Simulation summary

1. BaCaGa4O8 (Imm2): DD-RSH-CAM with spin-orbit coupling calculated energy band gap 6.79 eV